Calculated properties

Task: estimate the DFT-r2SCAN result for the Ta-Nb-Rh compound TaNbRh6 [P4/mmm, #123].
Answer: calculated density 12.78 g cm⁻³, ⟨dNN⟩ 2.736 Å, mean separation ⟨d⟩ between tantalum and its 12 closest neighbors 2.736 Å and mean separation ⟨d⟩ between niobium and its 12 closest neighbors 2.736 Å

Task: estimate the DFT-r2SCAN result for the tantalum chromium molybdenum carbide TaCrMo4C4 [P2/m, #10].
Answer: calculated density 9.574 g cm⁻³, ⟨dNN⟩ 2.111 Å, lattice parameter a 5.200 Å, lattice parameter b 3.034 Å, lattice constant c 7.506 Å and cell angle beta (conventional cell) 103.2 °

Q: What does DFT-HSE06 give for SnAgFrCl5F [P1, #1]?
A: The calculated density is 3.607 g cm⁻³, the ⟨dNN⟩ is 2.426 Å, the lattice parameter a is 6.629 Å, the lattice parameter b is 6.784 Å, the lattice constant c is 7.511 Å and the average F nearest-neighbor distance is 1.974 Å.

Task: estimate the DFT-r2SCAN result for HfZr2Ru3Co3Al3 [Imm2].
Answer: calculated density 8.833 g cm⁻³, ⟨dNN⟩ 2.650 Å, lattice parameter a 4.338 Å, lattice parameter b 13.02 Å, lattice constant c 6.136 Å and mean separation ⟨d⟩ between hafnium and its 8 closest neighbors 2.651 Å